{"compound": "antipolar o-ZrO2 (001) film (Pbca, freestanding, 6 cation layers thick)", "system": "-3% biaxially strained bare slab, indexed to a 10.1 × 5.3 × 5.1 Å cell", "method": "r2SCAN+rVV10", "remark": "not checked against measurements", "mean bond length of surface oxygen with 2 cation neighbours [Å]": 2.01, "mean net Bader charge of surface O coordinated to 2 metal atoms [e]": -1.28, "mean bond length of surface oxygen with 3 cation neighbours [Å]": 2.13, "mean net Bader charge of surface O coordinated to 3 metal atoms [e]": -1.31, "mean bond length of surface oxygen with 4 cation neighbours [Å]": 2.20, "mean net Bader charge of surface O coordinated to 4 metal atoms [e]": -1.35}
{"compound": "unsupported orthorhombic TiO2(001) film (α-PbO2 type, Pbcn, 6 cation layers)", "system": "clean slab, indexed to a 4.5 × 5.5 × 4.9 Å bulk cell", "method": "r2SCAN+rVV10", "remark": "not checked against measurements", "mean bond length of surface oxygen with 2 cation neighbours [Å]": 1.84, "mean net Bader charge of surface O coordinated to 2 metal atoms [e]": -1.09, "mean bond length of surface oxygen with 3 cation neighbours [Å]": 2.02, "mean net Bader charge of surface O coordinated to 3 metal atoms [e]": -1.22}